Calculations on AlAg3 in Pm-3m with MACE-MPA-0 (machine-learned potential) yield a K_0 of 82 GPa.
Calculations on cubic Mg3ZnSeS3 in Pm-3m with PBEsol yield a K_0 of 79 GPa.